First-principles data

1. CHCHC* → CHC* + CH* on Ir(211): harmonic transition-state theory on RPBE//rev-vdW-DF2 log10 of the forward rate constant in s⁻¹ (200 °C) -1.6, log10 of the forward rate constant in s⁻¹ (300 °C) 1.0, log10 of the forward rate constant in s⁻¹ (400 °C) 2.8, log10 of the backward rate constant in s⁻¹ (300 °C, per site at unit coverages) -1.1